Calculated properties

1. BaSrPtZn (R3m), neutral Ba-on-Sr antisite, 28-atom cell: HISS density of states within about 0.4 eV of the Fermi level 0.590 states/eV per atom
2. Bi2Rh (P-1, #2): HSE density of states within about 0.4 eV of the Fermi level 0.212 states/eV per atom
3. Cu2Pt3Co (Pmm2, #25): r2SCAN+rVV10 density of states within about 0.4 eV of the Fermi level 0.792 states/eV per atom, spin polarisation near the Fermi level -28.96 %, largest spin moment on one atom 2.175 μB
4. PtCa2SrBa (P2/m, #10), Zr-for-Ca substitution, 1 in 12: GGA-PBEsol density of states within about 0.4 eV of the Fermi level 0.894 states/eV per atom
5. Zn12Y (C2/m, #12), Ga-for-Zn substitution (site 3 of 3), 1 in 24: HISS density of states within about 0.4 eV of the Fermi level 0.177 states/eV per atom
6. ZrPd6Au2 (C2/m): BEEF-vdW density of states within about 0.4 eV of the Fermi level 0.539 states/eV per atom
7. Zr2C (dizirconium carbide) (P-3m1, #164), neutral Zr self-interstitial, 27-atom cell: r²SCAN density of states within about 0.4 eV of the Fermi level 0.791 states/eV per atom
8. NbRuO4 (P-42_1m, #113): HSE density of states within about 0.4 eV of the Fermi level 0.256 states/eV per atom
9. Ag4Cd6Sr (P-6m2, #187): GGA-PBEsol density of states within about 0.4 eV of the Fermi level 0.405 states/eV per atom, highest zone-centre vibration of the computed cell 153.3 cm⁻¹
10. Al5Cu2Co2Ir (C2/m, #12): HSE density of states within about 0.4 eV of the Fermi level 0.315 states/eV per atom
11. Pt3SrP (C2/m, #12), Ba-for-Sr substitution, 1 in 6: HSE (remark: doubtful: the cells may differ in a second way, such as a distortion that only some of them made, so their differences needn't come from the stated change) density of states within about 0.4 eV of the Fermi level 0.237 states/eV per atom
12. Y3Te2S2 (P-1, #2), neutral Y vacancy (next to 4 S and 2 Te), 35-atom cell: HSE density of states within about 0.4 eV of the Fermi level 0.153 states/eV per atom
13. gamma′-Co3Ti: LDA density of states within about 0.4 eV of the Fermi level 1.509 states/eV per atom, spin polarisation near the Fermi level -11.28 %, largest spin moment on one atom 0.248 μB
14. Pu2SOF2 (P-4m2, #115): GGA-PBEsol (remark: doubtful) density of states within about 0.4 eV of the Fermi level 1.611 states/eV per atom, spin polarisation near the Fermi level 100 %
15. Al9Y2Ca (R-3m, #166), Sr-for-Y substitution, 1 in 8: r²SCAN density of states within about 0.4 eV of the Fermi level 0.424 states/eV per atom
16. Ca2Rh3AlSi4 (P-4m2), neutral Ca interstitial, 30-atom cell: LDA density of states within about 0.4 eV of the Fermi level 0.442 states/eV per atom
17. Hf8Si (I4/mmm, #139), vanadium-for-Hf substitution (next to 10 Hf and 2 Si), 1 in 24: GGA-PBEsol density of states within about 0.4 eV of the Fermi level 1.030 states/eV per atom
18. L12 Ir3Ta, Bi-for-Ta substitution, 1 in 8: r²SCAN density of states within about 0.4 eV of the Fermi level 0.391 states/eV per atom
19. Mo4W3Ta4 (C2/m, #12): GGA-PBEsol density of states within about 0.4 eV of the Fermi level 0.528 states/eV per atom
20. Nb5Si3 (pentaniobium trisilicide) (Fmmm, #69): r2SCAN-L density of states within about 0.4 eV of the Fermi level 0.409 states/eV per atom
21. AlTi4GeC2 (P-6m2, #187), neutral Ge vacancy, 32-atom cell: r2SCAN+rVV10 density of states within about 0.4 eV of the Fermi level 0.465 states/eV per atom
22. Ga3Au6Sr2 (R-3c, #167), Al-for-Ga substitution, 1 in 12: r²SCAN density of states within about 0.4 eV of the Fermi level 0.319 states/eV per atom
23. PdAuO2 (P63/mmc), neutral Pd-on-Au antisite, 32-atom cell: r²SCAN density of states within about 0.4 eV of the Fermi level 0.556 states/eV per atom
24. Al3AgNi2 (P3m1, #156), neutral Al vacancy (site 2 of 3), 24-atom cell: LDA density of states within about 0.4 eV of the Fermi level 0.562 states/eV per atom